Simulation summary

| Crystal | Symmetry | Functional | Remark | Energy above competing phases [meV/atom] |
|---|---|---|---|---|
| LiBaIrF6 | P21/c | DFT (r2SCAN) | with spin-orbit coupling | 53 |
| BaSr<sub>3</sub>Si<sub>2</sub>O<sub>8</sub> | P-1 | DFT (r2SCAN) | - | 7 |